DFT results

CuFeNiRh in F-43m
functional: r2SCAN+SOC
spin magnetization: 1.07 T

La2Ru2Cu in C2/c
functional: r2SCAN meta-GGA
ε1 at 633 nm: 4.5
ε2 at 633 nm: 27